Calculated properties

[HISS+SOC] cadmium indium aluminum telluride (CdInAlTe4) (space group I-4, tetragonal): computed minimum direct band gap = 2.013 eV, hole eff. mass (directional harmonic avg.) = 0.268 m₀, arithmetic mean of the Voigt and Reuss shear moduli = 16.10 GPa, isotropic Young's modulus in the Voigt–Reuss–Hill (VRH) scheme = 40.60 GPa, C11 = 42.04 GPa, C12 = 17.00 GPa
[GW (G₀W₀@r2SCAN)] 1T-HfS2, ε_biax = +1.5% in the (0001) plane, all other strains zero: computed minimum direct band gap = 3.146 eV
[r2SCAN0+SOC] magnesium mercury zinc selenide (MgHgZn2Se4) (space group R3m, rhombohedral): computed minimum direct band gap = 2.079 eV
[HSE06] niobium vanadium oxide (NbVO5) (space group Ama2, orthorhombic), biaxial ε∥ = +3.6%, (001) plane: computed minimum direct band gap = 3.376 eV
[PBEsol] Zn3MoN4 (space group Pmn21), -3% biaxial strain in the (001) plane: computed minimum direct band gap = 2.367 eV
[SCAN0] LiScAuAl (space group F-43m): computed minimum direct band gap = 2.240 eV
[B3PW91] lithium barium gallium antimonide (LiBaGaSb2) (space group I-4m2, tetragonal): computed minimum direct band gap = 0.517 eV
[r2SCANh] GeSiC2 (space group P-6m2, hexagonal), at 3 GPa: computed minimum direct band gap = 2.341 eV
[HSE12s] MgCN2 (space group R-3m, rhombohedral), biaxial ε∥ = +1%, (11-20) plane: computed minimum direct band gap = 5.935 eV
[GW (G₀W₀@r2SCAN)] calcium cadmium arsenide (CaCd2As2) (space group P-3m1, trigonal): computed minimum direct band gap = 0.977 eV
[r2SCAN] zinc mercury selenide (ZnHgSe2) (space group Cm, monoclinic), ε_[001] = +1%, uniaxial: computed minimum direct band gap = 0.374 eV
[r2SCAN+rVV10] BSi2As (space group I-42d, tetragonal), biaxial ε∥ = +0.75%, (001) plane: computed minimum direct band gap = 0.222 eV
[B1WC] Ga5P4As (space group R3m, rhombohedral): computed minimum direct band gap = 2.267 eV; vs measured: GaP0.8As0.2 (alloy, F-43m): smallest direct gap 2.44 eV (polycrystal, 1e+17 carriers per cm³, 300 K, electroreflectance)
[HSE06] magnesium silver tin sulfide (MgAg2SnS4) (space group I-42m, tetragonal): computed minimum direct band gap = 1.641 eV, hole eff. mass (directional harmonic avg.) = 0.506 m₀
[GW (G₀W₀@HSE06)] PbGaIO6 (space group P312, trigonal): computed minimum direct band gap = 4.837 eV
[HSE06] Al3InP3As (space group P3m1, trigonal), same cell size and shape as GaAl3P3As: computed minimum direct band gap = 2.517 eV
[r2SCANh+SOC] Hg2SeS (space group C2/m, monoclinic): computed minimum direct band gap = 1.038 eV
[revM11] In4P2AsSb (space group I-42m): computed minimum direct band gap = 4.403 eV
[r2SCAN] Sr2AlTaO6 (space group Fm-3m), on the lattice of Ba2AlTaO6: computed minimum direct band gap = 4.070 eV
[HSE06] Mg3V2O8 (space group Cmce), +3.6% uniaxial strain along [001]: computed minimum direct band gap = 4.965 eV; vs measured: unstrained Mg3V2O8 (Cmce): optical gap 3.85 eV (fundamental absorption boundary, optical absorption)
[B3LYP] Li2MgSiSe3S (space group P1), on the lattice of Li2MgGeSe3S: computed minimum direct band gap = 4.244 eV
[HSE06] LiBS2 (space group I-42d, tetragonal): computed minimum direct band gap = 3.397 eV, hole eff. mass (directional harmonic avg.) = 0.474 m₀
[DD-RSH-CAM] Ce2N2S (space group P-3m1), on the lattice of Ce2N2Se: computed minimum direct band gap = 2.357 eV
[HISS] Hg4MgS4Se (space group R3m, rhombohedral), ε_biax = +1.6% in the (0001) plane, all other strains zero: computed minimum direct band gap = 1.136 eV, elastic strain energy = 5.730 meV per atom, mean biaxial stress (tension positive) = 2.181 GPa